DFT results

| Crystal | Symmetry | System | Theory | Remark | Defect formation energy [eV] |
|---|---|---|---|---|---|
| Hf4GeSi | I422 | neutral Hf vacancy, 24-atom cell, from the pure elements | SCAN+rVV10 | doubtful: it includes the strain energy of another functional's geometry | 4.6 |